Task: estimate the SevenNet-l3i5 (machine-learned potential) result for a Ni atom occupying an Au lattice site (NiAu) in cubic AuCuMgY in F-43m, #216 (1 of 8 replaced).
Answer: substitutional energy 1.0 eV

Task: estimate the r2SCAN meta-GGA result for Zn substituting for Ga in Pd5GaP in P4/mmm (1 in 4).
Answer: substitutional energy 0.4 eV

Q: What does DFT (PBEsol) give for a Pb atom occupying an Au lattice site (PbAu) in monoclinic Au2K3NaSb2 in Pm, #6 (1 of 8 replaced) (remark: doubtful)?
A: The substitutional energy is 1.0 eV.

Q: What does DFT-LDA give for an Au atom occupying a Co lattice site (AuCo) in tetragonal Al5Co2Hf in I4/mmm, #139 (1 of 8 replaced) (remark: doubtful: it includes the strain energy of another functional's geometry)?
A: The substitutional energy is 0.8 eV.

Task: estimate the DFT (PBEsol) result for an Ag atom occupying an Al lattice site (AgAl) in AlCTi2 MAX phase in P6_3/mmc, #194 (1 of 8 replaced).
Answer: substitutional energy 1.2 eV

Task: estimate the r2SCAN meta-GGA result for a Cl atom occupying an O lattice site (ClO) (next to 3 Ir) in rhombohedral Ir3O8Ti in R-3, #148 (1 of 16 replaced).
Answer: substitutional energy 2.9 eV

Task: estimate the PET-OMat-S (machine-learned potential) result for a Sb atom occupying a Se lattice site (SbSe) (6-fold site) in orthorhombic CsCuSe3Zr in Cmcm, #63 (1 of 18 replaced).
Answer: substitutional energy 2.4 eV

Task: estimate the DFT-LDA result for a F atom occupying a Cl lattice site (FCl) (6-fold site) in tetragonal Cl2Rb in I4/mmm, #139 (1 of 20 replaced) (remark: doubtful: it includes the strain energy of another functional's geometry).
Answer: substitutional energy -1.2 eV

Task: estimate the r²SCAN+rVV10 result for a Ta atom occupying an Al lattice site (TaAl) in monoclinic AlO4W in C2/m, #12 (1 of 6 replaced).
Answer: substitutional energy 1.9 eV

Q: What does r2SCAN meta-GGA give for a Cd atom occupying an Au lattice site (CdAu) (next to 3 Au) in orthorhombic Au3CuLa2 in Pmm2, #25 (1 of 12 replaced)?
A: The substitutional energy is 0.8 eV.

Q: What does HSE06 hybrid DFT give for Li substituting for Cu in GdAgCu4 in F-43m (1 in 16)?
A: The substitutional energy is 0.1 eV.

Q: What does r2SCAN meta-GGA give for an Ag atom occupying an Au lattice site (AgAu) (next to 8 Au and 6 Mg) in monoclinic Au4Mg2Sn in C2/m, #12 (1 of 24 replaced) (remark: doubtful: it includes the strain energy of another functional's geometry)?
A: The substitutional energy is 0.1 eV.